Simulation summary

RPBE ΔSCF on r2SCAN+rVV10 geometries predicts that a C atom (bonded to H and 2 C; the highest in binding energy of 3 such; one of 2 alike) of gaseous toluene (isolated molecule) has a core-level C 1s binding energy (from the vacuum level, calibrated to one measured line) of 290.06 eV and a core-level C 1s binding-energy shift (relative to C bonded to 4 H in gaseous CH4) of -0.78 eV.
r2SCAN ΔSCF on r2SCAN+rVV10 geometries gives a C atom (bonded to 2 H and 2 C; one of 2 alike) of intact adsorbed BuSH on clean CoSi$_2$(111) surface with Si–Co–Si trilayer termination (coverage 0.91 per nm²) (remark: its lab check passed, but had no case like this; the hole is probably overscreened in this small cell) a core-level C 1s binding energy (from the Fermi level, calibrated to one measured line) of 284.72 eV.
PBEsol ΔSCF on r2SCAN+rVV10 geometries predicts that a C atom (in C4H10Ga; bonded to 3 H and C; one of 2 alike) of the adsorbed product of the step O-H* + GaEt3 → O-GaEt2* + C2H6 on hydroxyl-terminated wurtzite ZnO(0001) with bridging OH at a surface density of 5.6 nm⁻² (coverage 0.92 per nm²) (remark: its lab check passed, but had no case like this; the slab has an unscreened polarization field; the slab's own field lowers the top's lines by roughly 0.2 eV against the substrate's; the product may have lower forms) has a core-level C 1s binding energy (from the vacuum level of the adsorbate-free surface, calibrated to one measured line) of 288.00 eV.
PBEsol ΔSCF on r2SCAN+rVV10 geometries predicts that a C atom (bonded to 3 H and C) of intact adsorbed acetylacetone (enol) on Ru(0001) (clean surface) (coverage 0.99 per nm²) (remark: its lab check passed, but had no case like this) has a core-level C 1s binding energy (from the Fermi level, calibrated to one measured line) of 284.73 eV.
r2SCAN ΔSCF on r2SCAN+rVV10 geometries gives a C atom (bonded to 3 H and N; C-N 1.45 Å) of intact adsorbed ZrCp(NMe2)3 on clean (0001) face of Al$_2$O$_3$ in the alpha phase (coverage 0.73 per nm²) (remark: its lab check passed, but had no case like this; partly dissociated, with a bond stretched by over 18%; at best metastable, as a reacted form is lower) a core-level C 1s binding energy (from the vacuum level of the adsorbate-free surface, calibrated to one measured line) of 291.01 eV.
RPBE ΔSCF on r2SCAN+rVV10 geometries gives a C atom (bonded to O and 2 C, and to Si of the surface) of intact adsorbed acetone on clean NiSi(010) slab (Miller indices referred to the Pnma cell with b shortest) (coverage 0.89 per nm²) (remark: its lab check passed, but had no case like this; the thin slab distorts; the surface is metastable, as it has a lower form) a core-level C 1s binding energy (from the Fermi level, calibrated to one measured line) of 285.36 eV.
HSE06 ΔSCF on r2SCAN+rVV10 geometries predicts that a C atom (bonded to H, 2 C and Ir; C-C 1.42 to 1.43 Å, C-Ir 2.27 Å; one of 2 alike) of gaseous (1,3-cyclohexadiene)(methylcyclopentadienyl)iridium (Ir(MeCp)(chd)) (isolated molecule) (remark: its lab check passed, but lacked some of these elements) has a core-level C 1s binding energy (from the vacuum level, calibrated to one measured line) of 290.16 eV and a core-level C 1s binding-energy shift (relative to C bonded to 4 H in gaseous CH4) of -0.68 eV.
PBEsol ΔSCF on r2SCAN+rVV10 geometries gives a C atom (bonded to F, and to 2 Ni and 2 Al of the surface) of intact adsorbed CF on bare NiAl(110) (coverage 1.08 per nm²) (remark: its lab check passed, but had no case like this; at best metastable, as a reacted form is lower) a core-level C 1s binding energy (from the Fermi level, calibrated to one measured line) of 284.72 eV.